First-principles data

| compound | space group | system | theory | remark | result | measured |
|---|---|---|---|---|---|---|
| orthorhombic S1 Se1 Ti1 | Imma, #74 | 1 + 1 superlattice | LDA | - | density of states N(E) averaged over approximately E<sub>F</sub> ± 0.4 eV 0.305 states/eV per atom | - |
| orthorhombic Ni2 Rh4 Ta1 W1 | Amm2, #38 | 3 + 3 superlattice | r2SCAN | - | heat of formation -0.36 eV atom⁻¹ | - |
| tetragonal Al2 Hg1 Ni3 | P4/mmm, #123 | - | SevenNet-0 (machine-learned potential) | - | heat of formation -0.43 eV atom⁻¹ | - |
| tetragonal Ir1 Mn1 Pt2 | P4/mmm, #123 | - | r2SCAN | not the ground state | longitudinal sound speed in the polycrystalline material 4.780 km/s; polycrystalline shear wave velocity 2.618 km/s; Debye temperature derived from elastic moduli 355.9 K | - |
| cubic potassium tantalate | - | - | HSE06 | - | R at 589 nm 12.96 %; real refractive index (589 nm) 2.125; absorption index k at 589 nm 0.000 | refractive index 2.24 (cubic perovskite, single crystal, paraelectric phase) |
| tetragonal S2 Se2 V1 Zn2 | P-4, #81 | 2 + 2 superlattice | optPBE-vdW | - | density of states N(E) averaged over approximately E<sub>F</sub> ± 0.4 eV 0.313 states/eV per atom; spin polarization near the Fermi level 94.07 %; largest on-site spin moment 1.047 Bohr magnetons | - |
| trigonal Br3 Cs2 I3 Mo1 | P-3m1, #164 | 2 + 2 superlattice | r2SCAN | - | magnetization M 0.22 μB per atom | - |
| HfZrTiAlN | Pmma | 2 + 2 superlattice | r2SCAN | - | density 7.439 g cm⁻³; average nearest-neighbor distance 2.319 Å; a-axis lattice constant 8.811 Å; unit-cell edge length b 3.248 Å; lattice parameter c 11.19 Å; avg. distance from Zr to its 2 NNs 2.234 Å | - |